formula & symmetry & system & method & remark & result \\
\hline
diamond cubic Si & No. 227 & nearest-neighbor Ga$_{\mathrm{Si}}$–Mn$_{\mathrm{i}}$ pair, charge 0, spin 2, about Cs symmetry, nucleus: Si with 3 Si at 2.34 to 2.39 Å, 1 Ga at 2.45 Å and 1 Mn at 2.77 Å, 2.77 Å from the atom with the most spin & HSE06 hybrid DFT & - & Voronoi spin population of the atom 0.007 electrons; s-projected spin magnetization within the atom's PAW sphere 0.003 electrons; l = 1 component of the spin population in the atom's PAW sphere 0.001 electrons; d-projected spin magnetization within the atom's PAW sphere 0.001 electrons \\
zinc blende GaAs & - & nearest-neighbor Sn$_{\mathrm{Ga}}$–Va$_{\mathrm{Ga}}$ pair, charge -1, spin 1/2, about C1 symmetry, nucleus: As with 4 Ga at 2.45 to 2.48 Å, 4.07 Å from the atom with the most spin, the lower in isotropic coupling's size of 2 such & r2SCAN on HSE06 geometries & probably depends on the cell's size; sensitive to the k-mesh; the isotropic part lacks core polarization; in a test radical the isotropic part was over 25% off the all-electron value & isotropic hyperfine coupling to arsenic-75 20.7 MHz; ⁷⁵As anisotropic hyperfine constant b (A∥ = a + 2b) 14.8 MHz \\